First-principles data

* triclinic AlOPSe2Te in P1, #1: DFT (PBEsol) static k value 9.9
* monoclinic ordered CdS0.75Se0.25 in Cm, #8: DFT (PBEsol) (remark: doubtful) static k value 10.0